Q: What does r2SCAN+rVV10 give for single W adatom on a free-standing pristine 1T-TiS₂ monolayer (remark: this method missed its lab check; a lower state that displaces an atom of the sheet isn't counted)?
A: The depth of the deepest binding site below the free-atom energy (positive if bound) is 5.41 eV and the ΔE at the most stable site vs. bulk W is 2.94 eV.